Calculated properties

With DFT-PBEsol, we obtain for monoclinic Nb3Hf2CN4 (Cm, no. 8) a density of states within about 0.2 eV of the Fermi level of 0.362 states/eV per atom.
Calculations on rock-salt silver fluoride (Fm-3m, no. 225) with DFT-PBE (remark: doubtful) yield a density of states within about 0.2 eV of the Fermi level of 0.142 states/eV per atom.
Calculations on orthorhombic Co3Mo3Nb2 (Amm2, no. 38) with WC yield a density of states within about 0.2 eV of the Fermi level of 1.275 states/eV per atom.
Calculations on black arsenic with PBEsol+D3(BJ) yield a density of states within about 0.2 eV of the Fermi level of 0.134 states/eV per atom.
Calculations on B2 ScRu (Pm-3m) (at 4 GPa) with TPSS yield a density of states within about 0.2 eV of the Fermi level of 0.821 states/eV per atom and a mean Fermi velocity of 5.661 10⁵ m/s.
With AM05, we obtain for bct tin (I4/mmm, no. 139) (-3.6% strain along [100], no Poisson relaxation) a density of states within about 0.2 eV of the Fermi level of 0.521 states/eV per atom, a mean Fermi velocity of 15.67 10⁵ m/s and a uniaxial stress, positive in tension of -2.691 GPa.
With DFT-PBE, we obtain for cubic Laves phase Ni2La (-1% (110) biaxial strain) a density of states within about 0.2 eV of the Fermi level of 0.603 states/eV per atom, an energy relative to the unstrained cell of 1.549 meV/atom and a mean in-plane stress, positive in tension of -1.375 GPa.
With DFT (LDA), we obtain for cubic Co2W (Fd-3m, no. 227) a density of states within about 0.2 eV of the Fermi level of 1.619 states/eV per atom and a largest spin moment on one atom of 0.001 μB.